DFT results

compound & symmetry & functional & remark & result \\
\hline
Hg₂Zn₂S₃Se & No. 6 & DFT (PBE) & - & polycrystalline shear modulus in the Voigt-Reuss-Hill approximation 19.14 GPa; polycrystalline Young's modulus (Hill) 51.33 GPa \\
L12 Au₃Ag & - & DFT (PBEsol) & - & polycrystalline shear modulus in the Voigt-Reuss-Hill approximation 30.33 GPa; polycrystalline Young's modulus (Hill) 85.61 GPa; second-order elastic constant C11 184.3 GPa; second-order elastic constant C12 149.0 GPa; second-order elastic constant C44 43.59 GPa; Poisson's ratio from the Hill-averaged bulk and shear moduli 0.411 \\
In₃AlN₄ & No. 6 & SevenNet-l3i5 (machine-learned potential) & - & polycrystalline shear modulus in the Voigt-Reuss-Hill approximation 60.54 GPa; polycrystalline Young's modulus (Hill) 159.0 GPa; Poisson's ratio from the Hill-averaged bulk and shear moduli 0.313; estimated Vickers hardness (empirical correlation) 9.141 GPa; vL (polycrystal) 6.049 km/s; transverse wave speed cT in a polycrystalline solid 3.156 km/s \\
CuBr & Fm-3m & MACE-MPA-0 (machine-learned potential) & - & polycrystalline shear modulus in the Voigt-Reuss-Hill approximation 11.05 GPa; polycrystalline Young's modulus (Hill) 30.69 GPa; second-order elastic constant C11 55.34 GPa; second-order elastic constant C12 41.16 GPa; second-order elastic constant C44 14.88 GPa; Poisson's ratio from the Hill-averaged bulk and shear moduli 0.389 \\
Sc2BiNiO6 & R3 & MACE-MPA-0 (machine-learned potential) & - & polycrystalline shear modulus in the Voigt-Reuss-Hill approximation 62.12 GPa; polycrystalline Young's modulus (Hill) 164.1 GPa; second-order elastic constant C11 246.3 GPa; second-order elastic constant C12 128.3 GPa; second-order elastic constant C13 105.4 GPa; second-order elastic constant C33 211.1 GPa \\
Ag₁₂Sn₃Sb & No. 25 & PET-OMat-S (machine-learned potential) & - & polycrystalline shear modulus in the Voigt-Reuss-Hill approximation 16.69 GPa; polycrystalline Young's modulus (Hill) 46.57 GPa; Poisson's ratio from the Hill-averaged bulk and shear moduli 0.395; vL (polycrystal) 3.196 km/s; transverse wave speed cT in a polycrystalline solid 1.332 km/s; θD from elastic constants 166.5 K \\
Mn₂HgSn & No. 47 & PET-OMat-S (machine-learned potential) & not the ground state & polycrystalline shear modulus in the Voigt-Reuss-Hill approximation 25.42 GPa; polycrystalline Young's modulus (Hill) 65.61 GPa; Poisson's ratio from the Hill-averaged bulk and shear moduli 0.290; vL (polycrystal) 2.953 km/s; transverse wave speed cT in a polycrystalline solid 1.605 km/s; θD from elastic constants 203.2 K \\
CoNi₃AgCd₃ & No. 99 & PET-OMat-S (machine-learned potential) & - & polycrystalline shear modulus in the Voigt-Reuss-Hill approximation 25.28 GPa; polycrystalline Young's modulus (Hill) 69.56 GPa; second-order elastic constant C11 120.0 GPa; second-order elastic constant C12 67.60 GPa; second-order elastic constant C13 89.46 GPa; second-order elastic constant C33 110.0 GPa \\
ZnCd₂ & No. 140 & PET-OMAD-S (machine-learned potential) & - & polycrystalline shear modulus in the Voigt-Reuss-Hill approximation 9.77 GPa; polycrystalline Young's modulus (Hill) 27.90 GPa; second-order elastic constant C11 77.54 GPa; second-order elastic constant C12 64.30 GPa; second-order elastic constant C13 45.06 GPa; second-order elastic constant C33 118.7 GPa \\
In₂GaAl₂As₅ & No. 160 & PET-MAD-S 1.6 (machine-learned potential) & - & polycrystalline shear modulus in the Voigt-Reuss-Hill approximation 32.85 GPa; polycrystalline Young's modulus (Hill) 83.66 GPa; second-order elastic constant C11 109.9 GPa; second-order elastic constant C12 39.55 GPa; second-order elastic constant C13 32.93 GPa; second-order elastic constant C33 123.5 GPa \\
GaAl₂P₃ & No. 156 & DFT (PBE) & - & polycrystalline shear modulus in the Voigt-Reuss-Hill approximation 48.40 GPa; polycrystalline Young's modulus (Hill) 121.0 GPa; second-order elastic constant C11 154.1 GPa; second-order elastic constant C12 48.79 GPa; second-order elastic constant C13 39.22 GPa \\
Ba₂HgMgO₄ & No. 123 & PET-OMat-S (machine-learned potential) & - & polycrystalline shear modulus in the Voigt-Reuss-Hill approximation 20.52 GPa; polycrystalline Young's modulus (Hill) 54.32 GPa; second-order elastic constant C11 105.1 GPa; second-order elastic constant C12 45.00 GPa; second-order elastic constant C13 26.98 GPa; second-order elastic constant C33 69.53 GPa \\